Calculated properties

1. tetragonal Sn₂CdBeAs₄ [I4̄2m], neutral V_Sn, 32-atom cell, chemical potentials of the pure elements: hybrid DFT (HSE06) (remark: doubtful: it includes the strain energy of another functional's geometry) defect formation energy 4.6 eV
2. trigonal Mo₂NbSe₂Te₄ [P3m1], neutral V_Te (site 3 of 4), 36-atom cell, chemical potentials of the pure elements: mBEEF (remark: doubtful: it includes the strain energy of another functional's geometry) defect formation energy 2.5 eV
3. tetragonal IrTaHf₂ [P4/mmm], neutral V_Ir, 32-atom cell, chemical potentials of the pure elements: MACE-MPA-0 (machine-learned potential) defect formation energy 2.3 eV
4. triclinic Pb₈S₄Se₃Te [P1̄], neutral V_S (site 2 of 2), 32-atom cell, chemical potentials of the pure elements: hybrid DFT (HSE06) (remark: doubtful: it includes the strain energy of another functional's geometry) defect formation energy 2.2 eV
5. rhombohedral Al₂Cu₃Ni₃ [R3m], neutral Al_Cu (next to 4 Al, 1 Cu and 3 Ni), 32-atom cell, chemical potentials of the pure elements: SevenNet-l3i5 (machine-learned potential) defect formation energy -0.4 eV
6. tetragonal Pd₃Zr [I4/mmm], neutral V_Pd (site 2 of 2), 32-atom simulation cell, Zr-rich chemical potentials: DFT (PBEsol) defect formation energy 1.2 eV
7. NaLiBe2As2 [P-3m1], neutral Be interstitial, 54-atom cell, from the pure elements: DFT (r2SCAN) defect formation energy 3.2 eV
8. orthorhombic Al₄GeSiO₁₀ [Amm2], neutral Hᵢ, 48-atom cell, chemical potentials of the pure elements: hybrid DFT (HSE06) (remark: doubtful: it includes the strain energy of another functional's geometry) defect formation energy 3.0 eV
9. tetragonal PtLa₈Ge₅ [I4̄], neutral V_Ge (site 2 of 2), 28-atom cell, chemical potentials of the pure elements: MS0 (remark: doubtful: it includes the strain energy of another functional's geometry) defect formation energy 2.3 eV
10. tetragonal Ga₅Co [I4/mcm], neutral V_Co, 24-atom simulation cell, Co-rich chemical potentials: PET-OMat-S (machine-learned potential) defect formation energy 1.6 eV
11. rhombohedral NbBiSr₂O₆ [R3], neutral Oᵢ, 30-atom cell, chemical potentials of the pure elements: TPSS defect formation energy 0.4 eV
12. Ca2Ir3O8 [R-3m], neutral Ir vacancy, 26-atom cell, from the pure elements: OFR2 (remark: doubtful: it includes the strain energy of another functional's geometry) defect formation energy 2.8 eV
13. tetragonal Ni₄La₂GeSi₃ [P4̄m2], neutral V_Ni (site 1 of 3), 30-atom cell, chemical potentials of the pure elements: MACE-MPA-0 (machine-learned potential) defect formation energy 1.7 eV
14. tetragonal Ir₃RuSc₄ [I4/mmm], neutral V_Sc, 32-atom cell, chemical potentials of the pure elements: hybrid DFT (HSE06) (remark: doubtful: it includes the strain energy of another functional's geometry) defect formation energy 5.9 eV
15. orthorhombic Cu₃PdLa₃ [Imm2], neutral Cu_La (12-fold site), 35-atom cell, chemical potentials of the pure elements: DFT (PBEsol) defect formation energy 3.0 eV
16. trigonal Pb₂K₂Ge₂O₇ [P3̄], neutral V_O (4-fold site), 26-atom cell, chemical potentials of the pure elements: DFT (r2SCAN) defect formation energy 3.6 eV
17. MgRu2Ge2 [P4/mbm], neutral Ru-on-Mg antisite, 30-atom cell, from the pure elements: optB88-vdW (remark: doubtful: it includes the strain energy of another functional's geometry) defect formation energy 0.2 eV
18. orthorhombic Cu₂Fe₂La₃Si₄ [Immm], neutral Bᵢ, 33-atom cell, chemical potentials of the pure elements: SevenNet-l3i5 (machine-learned potential) defect formation energy 1.2 eV
19. orthorhombic CuPd₁₄Pt [Amm2], neutral Oᵢ, 48-atom cell, chemical potentials of the pure elements: DFT (r2SCAN) defect formation energy 0.8 eV
20. trigonal Mo₂WTaC₄ [P3m1], neutral V_Ta, 32-atom cell, chemical potentials of the pure elements: DFT (PBEsol) defect formation energy 4.7 eV
21. In2Al5P4As3 [R3m], neutral As vacancy (site 3 of 3), 42-atom cell, from the pure elements: r2SCAN+rVV10 (remark: doubtful: it includes the strain energy of another functional's geometry) defect formation energy 2.4 eV
22. monoclinic VTiSi₄ [C2/m], neutral v_Si (next to 4 Si, 1 Ti and 3 V), 36-atom cell, chemical potentials of the pure elements: mBEEF (remark: doubtful: it includes the strain energy of another functional's geometry) defect formation energy 0.2 eV
23. tetragonal Zn₄IrY₅ [P4/mmm], neutral Zn_Y (site 3 of 3), 40-atom cell, chemical potentials of the pure elements: DFT (r2SCAN) defect formation energy 1.6 eV
24. Si4Ge3Sn [Amm2], neutral Si vacancy (next to 4 Si), 32-atom cell, from the pure elements: DFT (PBEsol) defect formation energy 1.1 eV
25. tetragonal ordered GaAs₀.₂₅Sb₀.₇₅ [P4̄m2], neutral Sb_As, 32-atom cell, chemical potentials of the pure elements: DFT (PBEsol) defect formation energy 0.2 eV
26. GaSF, neutral S vacancy in a sheet, 48-atom cell, from the pure elements: MACE-MPA-0 (machine-learned potential) defect formation energy 3.0 eV
27. tetragonal Ir₄TaCa₂Si₃ [P4̄m2], neutral V_Si (4-fold site), 30-atom cell, chemical potentials of the pure elements: vdW-DF-cx (remark: doubtful: it includes the strain energy of another functional's geometry) defect formation energy 3.2 eV
28. Bi4V2O11 [P-1], neutral O interstitial, 34-atom cell, from the pure elements: r2SCAN+D3(BJ) (remark: doubtful: it includes the strain energy of another functional's geometry) defect formation energy 0.6 eV
29. cubic Cu₅Ti [F4̄3m], neutral V_Ti, 24-atom simulation cell, Cu-rich chemical potentials: DFT (PBEsol) defect formation energy 2.4 eV
30. natisite-type TiNa₂GeO₅, neutral Ti_Ge, 36-atom cell, chemical potentials of the pure elements: SevenNet-0 (machine-learned potential) defect formation energy -3.9 eV
31. cubic IrV₃ [Fm3̄m], neutral v_V (next to 8 V), 32-atom simulation cell, V-rich chemical potentials: r2SCAN+SOC defect formation energy 1.9 eV
32. hexagonal Sc₃P₂Bi [P6₃/mmc], neutral V_Sc (3-fold site), 36-atom cell, chemical potentials of the pure elements: DFT (LDA) (remark: doubtful: it includes the strain energy of another functional's geometry) defect formation energy 3.9 eV